Computed values

1. Zr5Sn3O (#193): PBEsol crystal density 7.95 g/cc, formation energy with respect to competing phases -3 meV per atom, total DOS at the Fermi energy 0.52 per eV per atom
2. Li2SiSe3 (#36): r2SCAN crystal density 3.35 g/cc, formation energy with respect to competing phases 9 meV per atom, E_coh per atom 3.57 eV atom⁻¹